{"compound": "magnesium copper arsenide MgCuAs", "space_group": "I-4c2, #120", "system": "(001) surface plane", "method": "DFT-r2SCAN", "remark": "may be polar", "surface energy [J m-2]": 0.8}
{"compound": "LiMg2SbP", "space_group": "P3m1", "system": "(10-13) surface", "method": "r2SCAN+rVV10", "surface energy [J m-2]": 0.3}
{"compound": "cesium vanadium oxide Cs3VO4", "space_group": "Pmmn, #59", "system": "(110) surface plane", "method": "DFT-r2SCAN", "surface energy [J m-2]": 0.2}
{"compound": "Ti-Nb-Al compound TiNb4Al", "space_group": "P4/mmm, #123", "system": "(103) surface plane", "method": "DFT (LDA)", "surface energy [J m-2]": 2.2}